orthorhombic PZO, Re-on-Pb substitution (Re_Pb), on the 4h site with 8 O neighbours at a mean 2.73 Å / r²SCAN (remark: the spin is unsure) / on-site magnetic moment of Re in the -1 charge state, integrated over the PAW sphere: 1.72 μB / on-site magnetic moment of Re in the -2 charge state, integrated over the PAW sphere: 0.86 μB
1T-hafnium disulfide [P-3m1, #164], Re-on-Hf substitution (Re_Hf) / r2SCAN+rVV10 (remark: the spin is unsure) / on-site magnetic moment of Re in the +1 charge state, integrated over the PAW sphere: 1.72 μB / on-site magnetic moment of Re in the 0 charge state, integrated over the PAW sphere: 2.27 μB / on-site magnetic moment of Re in the -1 charge state, integrated over the PAW sphere: 1.64 μB / on-site magnetic moment of Re in the -2 charge state, integrated over the PAW sphere: 1.03 μB